First-principles data

We ran PBEsol+DMFT on Ru_Ca in K2NiF4-type Ca2O4Si (1 out of 10) and found that its long-time d-shell moment in the paramagnet (maximum over sites) is 3.703 μB and its maximum equal-time d-shell moment is 3.740 μB.
We ran PBEsol+DMFT on As_Sb in CaFe4Sb12 skutterudite (1 out of 24) and found that its long-time d-shell moment in the paramagnet (maximum over sites) is 0.582 μB and its maximum equal-time d-shell moment is 1.716 μB.